First-principles data

Cr migration by the interstitial mechanism in Mo2C (space group Pbcn) (axes a < c < b) was studied in r²SCAN, where its Q_Bader(Cr), lowest-energy state equals 0.54 e, its Cr magnetic moment in the lowest-energy configuration equals 0 μ_B, its relaxation volume in the lowest-energy state equals 11.2 Å3, its closest Cr-C contact in the lowest-energy structure equals 2.13 Å and its closest Cr-Mo contact in the lowest-energy structure equals 2.16 Å.